DFT results

## C12H11Cl2HgNO3 (space group P-1, No. 2)
r2SCAN with spin–orbit coupling results
valence spin splitting: 0.00 meV
valence spin splitting coefficient α: 0.00 eV Å
conduction spin splitting: 0.00 meV
conduction spin splitting coefficient α: 0.00 eV Å

## EuThGe2O7 (space group C2, No. 5)
r2SCAN results
energy of formation: -2.7 eV per atom

## Se (space group C2221)
r2SCAN+rVV10 results
bulk over shear modulus: 2.18
longitudinal sound speed: 2.23 km/s
transverse sound speed: 1.19 km/s
mean sound speed: 1.33 km/s
Debye temperature: 128 K
minimum lattice thermal conductivity: 0.27 W/(m K)
observed: Se (amorphous): longitudinal speed of sound = 1.83 km/s, transverse speed of sound = 0.96 km/s (290 K); Se (hexagonal, P3221): Debye temperature = 151.7 K (calorimetric, low-temperature limit, below 4 K)

## La2MgO2Se2 (space group P-4m2, No. 115)
r2SCAN results
bulk modulus: 68 GPa

## HgMnCl6 (space group R-3m, No. 166)
r2SCAN+U+rVV10 results
hole mass (in the ab plane): 4.3 m_e
hole mass (along c): 1.8 m_e

## CaPb (space group P4/mmm, No. 123)
r2SCAN results
states at the Fermi level per eV per atom of its element (Ca 3d): 0.17
states at the Fermi level per eV per atom of its element (Pb 6s): 0.043
states at the Fermi level per eV per atom of its element (Pb 6p): 0.41

## Ag2NiGeS4 (space group P1, No. 1)
r2SCAN results
field gradient Vzz (Ni): 6.20 ×10²¹ V/m²
field gradient's asymmetry (Ni): 0.65
quadrupole coupling size (Ni): 24.3 MHz
highest NQR line (Ni): 13.0 MHz
field gradient Vzz (Ge): 0.70 ×10²¹ V/m²
field gradient's asymmetry (Ge): 0.80

## Ba3Au (space group P4/mmm, No. 123)
r2SCAN results
plasma frequency: 2.75 eV
rms Fermi velocity: 4.37 ×10⁵ m/s
resistivity times mean free path: 29.5 ×10⁻¹⁶ Ω m²
lowest plasma frequency: 2.44 eV
highest plasma frequency: 2.88 eV
resistivity times mean free path along best axis: 26.4 ×10⁻¹⁶ Ω m²

## Lu2RuRh (space group Fm-3m, No. 225)
r2SCAN results
permittivity at 633 nm (ε1): -5.2
permittivity at 633 nm (ε2): 9.5

## SrAl2As2O7 (space group R32, No. 155)
HSE06 results
computed least direct gap: 5.71 eV
computed band gap with spin-orbit coupling: 5.62 eV

## Rb4CuSb2Cl12 (space group C2/m, No. 12)
r2SCAN+rVV10 results
volume: 28 Å³ per atom

## Pt2B (space group Fddd, No. 70)
r2SCAN results
states at the Fermi level per eV per atom of its element (Pt 5d): 0.23
states at the Fermi level per eV per atom of its element (B 2p): 0.15